{"compound": "protolytic elimination of HF from RuF5 + CH3CH2OH to form Ru(CH3CH2O)F4 in the gas phase", "method": "r²SCAN-D4//ωB97X-D3(BJ)", "remark": "the same calculation in ωB97M-V missed its lab check on transition metals' reaction enthalpies", "ΔrH(298 K) [kJ mol⁻¹]": -73.8}
{"compound": "conversion of surface-bound cyclo[CH(O)CHCHCHCHCH] to cyclo[CCHCHCH(O)CHCH] by O adatoms, with OH* as co-product, on Ir(100)", "method": "harmonic transition-state theory on RPBE//rev-vdW-DF2", "remark": "the barrier may be too low, as DFT didn't follow the whole path", "log10 of the reverse rate constant in s⁻¹ at 300 °C, per site at unit coverages": 2.5}
{"compound": "the reaction WOF4* → WF4* + O* on Si-terminated tetragonal WSi2(112) precovered with 4.8 CH3 per nm²", "system": "1.24 nm² cell", "method": "harmonic transition-state theory on r²SCAN+rVV10//rev-vdW-DF2", "remark": "the same calculation in rev-vdW-DF2 missed its lab check on clean surfaces' barriers; the surface itself rearranges; the layer rearranges into a higher form than its reference, and a lower one may exist; a lower path may have been missed; DFT didn't follow the whole path; may be too fast, as any rise to the separated fragments isn't counted", "base-10 logarithm of the forward reaction rate constant in s⁻¹ at 200 °C": -0.5, "base-10 logarithm of the forward reaction rate constant in s⁻¹ at 300 °C": 1.5, "base-10 logarithm of the forward reaction rate constant in s⁻¹ at 400 °C": 3.0, "log10 γ (reaction probability per gas-phase collision with the surface, no blocking by the layer, 300 °C)": -11.2}
{"compound": "clean Si0.5Ge0.5(001)-(2×1) surface", "system": "band of the Si-C stretch of CH3 bonded to Si (mixed with the wag of SiH2 bonded to C and Si; one mode per cell) at the reacting site after the step SiH3CH3(g) → SiH2CH3* + H* (at the two atoms of one dimer (bare Si and bare Si)), computational cell 2.5 nm² in area", "method": "rev-vdW-DF2", "remark": "the product may have lower forms", "harmonic wavenumber [cm-1]": 685}
{"compound": "amorphous phase of Zn2SiO4", "system": "reaction Si-O + H2 → Si-H + H-O of one molecule with one Si-O bond, one typical site, d(Si–O) = 1.68 Å, ∠Si–O–X = 87°, 108° and 108° to this bond, attacked Si coordination 4 O, leaving O coordination 1 Si + 3 Zn", "method": "r²SCAN+rVV10", "remark": "a learned potential made the glass", "zero-point correction ΔE_ZPE for the intact molecule adjacent to the bond before reaction (vs. isolated molecule and pristine glass) [eV]": 0.15}
{"compound": "splitting of adsorbed SiH2F2 into adsorbed SiHF2 and one hydrogen adatom on the silicon-terminated (210) face of HfSi (axis lengths b < c < a)", "method": "rev-vdW-DF2", "dTS(Si-H), breaking bond [Å]": 2.02, "TS imaginary mode frequency with a frozen slab (absolute value) [cm-1]": 384, "q_ads(TS), net Bader charge [e]": -0.94, "ZPE(TS) − ZPE(reactant state) [eV]": -0.09}
{"compound": "diamond cubic Si", "space_group": "Fd-3m", "system": "Au on Si's site next to interstitial Na, charge -1, spin 1/2, about C1 symmetry, nucleus: Si with 4 Si at 2.35 to 2.36 Å, 5.89 Å from the atom with the most spin", "method": "r²SCAN on HSE06 geometries", "Voronoi spin population of the atom [electrons]": 0.034}
{"compound": "(2×1)-O phase on Mo(110), with half a monolayer of O in threefold hollow sites", "system": "one impact of a neutral 25 eV Ar atom, incidence angle 0° from the normal, aiming point displaced 0.1 Å from the centre of the widest gap between the outermost atoms, closest approach of the incident line 1.57 Å to Mo 0.1 Å down and 1.60 Å to Mo 0.1 Å down from the top, substrate temperature 0 K, depths taken below the uppermost host atom, with negative values above it", "method": "r²SCAN molecular dynamics", "remark": "one trajectory, not a mean", "increase in potential energy at t = 1.2 fs [eV]": -0.04, "increase in potential energy at t = 7.1 fs [eV]": 0.00, "increase in potential energy at t = 13 fs [eV]": 0.40, "increase in potential energy at t = 19.1 fs [eV]": 1.91, "increase in potential energy at t = 25.4 fs [eV]": 6.58, "increase in potential energy at t = 31.5 fs [eV]": 14.06}